Calculated properties

At the r²SCAN level, a 2D sheet of Bi₂InSbS₆ shows a reciprocal of the direction-averaged inverse hole effective mass of 1.032 m_e. According to rVV10, In₃AlP₄ [Cm, monoclinic] has a reciprocal of the direction-averaged inverse hole effective mass of 0.155 m_e. At the PBEsol level, InGe₂TaO₆ [P4/mmm, tetragonal] (remark: doubtful) shows a reciprocal of the direction-averaged inverse hole effective mass of 0.661 m_e. At the PBE level, BaSrSb₄O₁₂ [P2/m, monoclinic] (under biaxial strain of -2.25% in the (001) plane) (remark: doubtful) shows a reciprocal of the direction-averaged inverse hole effective mass of 2.774 m_e and a strain energy of 13.44 meV/atom. At the PBEsol level, SnSi3O8 [C2/m] (at 3 GPa) shows a reciprocal of the direction-averaged inverse hole effective mass of 1.281 m_e. According to LDA, half-Heusler TaFeSb [F-43m] (-1.5% uniaxial strain along [110]) (remark: doubtful) has a reciprocal of the direction-averaged inverse hole effective mass of 0.966 m_e. According to PBEsol, MgZn₂O₃ [Cmc2₁, orthorhombic] (under uniaxial strain of -3% in the [010] direction) (remark: doubtful) has a reciprocal of the direction-averaged inverse hole effective mass of 0.801 m_e. At the WC level, ZnCdGa₄O₈ [F4̄3m, cubic] shows a reciprocal of the direction-averaged inverse hole effective mass of 2.005 m_e. According to r²SCAN, Ba2SrTi3O9 [Cmmm] (at 12 GPa) (remark: doubtful) has a reciprocal of the direction-averaged inverse hole effective mass of 1.135 m_e. According to r²SCAN, InAlSb₂ [P4̄m2, tetragonal] (under uniaxial strain of +2.4% in the [001] direction) has a reciprocal of the direction-averaged inverse hole effective mass of 0.114 m_e, a strain energy of 2.884 meV/atom and a tension-positive uniaxial stress of 1.229 GPa. According to PBEsol, BaSrMgO₃ [Imm2, orthorhombic] has a reciprocal of the direction-averaged inverse hole effective mass of 1.062 m_e. At the PBE+D3(BJ) level, HfF₂I₂ [Cmmm, orthorhombic] (at a pressure of 0.5 GPa) shows a reciprocal of the direction-averaged inverse hole effective mass of 0.708 m_e.